Calculated properties

r2SCAN predicts that lithium tetrasilicate in R3 has a density of 2.14 g/cm^3, a decomposition energy (negative if stable) of 44 meV per atom and a cohesive energy of the solid of 6.02 eV per atom.
G0W0 with spin-orbit coupling predicts that PbHfBr6 in R-3 has a theoretical E_gap of 3.86 eV.
r2SCAN gives ScRuB2 in Pnma a square root of the Fermi-surface average of v_F² of 1.84 10⁵ m/s.
r2SCAN+rVV10 predicts that AgScSe2 in P-3m1 has a net magnetic moment μ of 0.00 μB per atom.
r2SCAN+rVV10 predicts that LaNOSr in I41md has a volume per atom of 17.9 Å³/atom.
r2SCAN+rVV10 gives Cd2Se7Sr5 in C2/m a net magnetic moment μ of 0.00 μB per atom.
r2SCAN gives Ag2BaGeS4 in I-42m a larger of the average electron and hole effective masses of 0.59 m0.
r2SCAN gives Ba2F2O2 in C2/m a volume per atom of 18.0 Å³/atom.
LDA predicts that potassium isocyanate in R3m has a density of 1.88 g/cm^3.
r2SCAN+rVV10 predicts that Br6Cs2SnSr in I4/m has a density of 4.04 g/cm^3, a decomposition energy (negative if stable) of 26 meV per atom and a cohesive energy of the solid of 3.39 eV per atom.
PBEsol gives Sr2Ga2S in R-3m a bulk resistivity at room temperature of 46.7 μΩ-cm.
r2SCAN gives F7GaHf in C2/m a volume per atom of 11.8 Å³/atom.
r2SCAN+rVV10 predicts that YCI in C2/m has a net magnetic moment μ of 0.00 μB per atom.
HSE06 gives cristobalite-type phosphoryl nitride in I212121 a theoretical Eg^dir of 7.22 eV, a density of 2.67 g/cm^3 and a decomposition energy (negative if stable) of -55 meV per atom.
DD-RSH-CAM with spin-orbit coupling gives HgAlS2 in Pbam a theoretical E_gap of 3.01 eV.
PBEsol, harmonic predicts that AgLiMg2 in Fm-3m (element: Ag) has a PBEsol frequency of the lowest zone-center optical mode (imaginary given as negative) of 147 cm-1, a highest Γ-point phonon frequency without LO-TO splitting (PBEsol) of 339 cm-1, a PBEsol-calculated frequency of the lowest-lying cell-doubling phonon (negative for an unstable mode) of 67 cm-1, a PBEsol frequency of the most unstable phonon mode (negative, or 0 if no mode is unstable) of 0 cm-1, a PBEsol highest phonon frequency ω_max of 352 cm-1 and an average phonon frequency (PBEsol) of 193 cm-1.
r2SCAN+rVV10 gives cotunnite-type calcium dihydride in Pnma a density of 2.00 g/cm^3, a decomposition energy (negative if stable) of -365 meV per atom and a cohesive energy of the solid of 2.99 eV per atom. Experiment gives it a density of 1.9 g/cm³ (orthorhombic, calculated from unit cell) and a cohesive energy of 2.75 eV per atom.
r2SCAN predicts that Ca3Ga2N4 in Pnnm has a density of 4.21 g/cm^3 and a cohesive energy of the solid of 4.38 eV per atom. In experiments on Ca3Ga2N4 (α, C2/c), the density is 4.211 g/cm³ (monoclinic, X-ray density).
r2SCAN+rVV10 gives ZrTi2O6 in P-31m an E_form of -3.48 eV per atom.
r2SCAN+rVV10 gives TeZnZr in P4/nmm an E_form of -0.51 eV per atom.
r2SCAN gives beta-ditin pyrophosphate in P-1 a density of 3.95 g/cm^3, a decomposition energy (negative if stable) of -10 meV per atom and a cohesive energy of the solid of 5.08 eV per atom. Experiment gives Sn2P2O7 (amorphous) a density of 4.009 g/cm³ (289.6 K, amorphous powder).
PBEsol gives Ca3InN in Pm-3m a volume per atom of 23.3 Å³/atom.
HSE06 predicts that ordered K0.5Li0.5BeF3 in P1 has a theoretical Eg^dir of 10.01 eV.
r2SCAN+rVV10 gives Cs2SrBr4 in I-42d a volume per atom of 37.2 Å³/atom.
r2SCAN predicts that N3NbTi2 in P-3m1 has a density of 6.45 g/cm^3, a decomposition energy (negative if stable) of 70 meV per atom, a cohesive energy of the solid of 6.70 eV per atom and a N(EF) of 0.45 per eV per atom.
r2SCAN predicts that La4Pt3Si in Pmn21 has a square root of the Fermi-surface average of v_F² of 2.10 10⁵ m/s.
rev-vdW-DF2 predicts that NaPSn in P63mc has a density of 3.64 g/cm^3 and a decomposition energy (negative if stable) of 30 meV per atom.
r2SCAN+rVV10 predicts that AgBi2Na4Pb in Pm has a density of 5.94 g/cm^3, a decomposition energy (negative if stable) of 44 meV per atom, a cohesive energy of the solid of 2.29 eV per atom and a N(EF) of 0.18 per eV per atom.
r2SCAN, of the electrons alone, at long wavelengths predicts that F6Pb2Sn in Cmcm has a linear birefringence of 0.022 and an optical refractive index of 1.770.
r2SCAN gives Ni2PtIn5 in R-3m an E_form of -0.34 eV per atom.
r2SCAN gives HfAs in Fm-3m a r2SCAN logarithmically averaged phonon energy ħω_log of 7.9 meV, a London penetration depth λL in the clean limit of 44 nm, a clean-limit coherence length (r2SCAN) of 71 nm, a r2SCAN superconducting gap anisotropy on the Fermi surface of 60 % and a r2SCAN product λ⟨ω²⟩ of EPC constant and mean square phonon frequency of 130 meV².
r2SCAN predicts that CaN2Sn in P63/mmc has a net magnetic moment μ of 0.00 μB per atom.